Within LAK, Heusler FeCo2Ge (space group Fm-3m) (-0.8% uniaxial strain along [111]) is found to have a density of states within about 0.2 eV of the Fermi energy of 0.145 states/eV per atom, an electron spin polarization in an energy window around EF of 99.61 % and a maximum local spin moment of 3.129 Bohr magnetons.

Within r2SCAN, In2AlAs3 (space group P3m1) is found to have a formation enthalpy of -0.45 eV/atom.

Within LDA, spinel ZnV2O4 (remark: not the ground state) is found to have a density of states within about 0.4 eV of the Fermi energy of 0.679 states/eV per atom, an electron spin polarization in an energy window around EF of 73.86 % and a maximum local spin moment of 1.938 Bohr magnetons. In the lab, it shows an ordered moment of 0.8 μB (for V).

ZrWV2 (space group Fm-3m) was studied in PBEsol, where its density of states within about 0.2 eV of the Fermi energy equals 1.636 states/eV per atom, its Fermi velocity averaged over the Fermi surface equals 3.890 10⁵ m/s, its Hill-averaged shear modulus GH equals 36.18 GPa, its E_Hill equals 102.0 GPa, its elastic stiffness coefficient c11 equals 276.5 GPa and its elastic stiffness coefficient c12 equals 142.0 GPa.

3R-tungsten disulphide was studied in HSE06, where its theoretical energy band gap equals 1.60 eV. In the lab, it shows an optical gap of 2.07 eV (3R).

Within HSE06, La2Mn2O3Te2 (space group I4/mmm) (lattice fixed to that of La2Mn2O3Se2) is found to have a total magnetic moment per atom of 0.00 μB per atom.

NaHF (space group C2/m) was studied in PBEsol (remark: without LO-TO splitting), where its top zone-centre optical mode equals 4060 cm-1.

Within PBEsol, RbCaSbI6 (space group P312) (+0.75% (0001) biaxial strain) is found to have a cell volume per atom of 46.7 Å³ per atom.